MnFe3 [C2/m], (010) surface, 7.2 Å film by DFT (LDA) (remark: doubtful) => work function 4.71 eV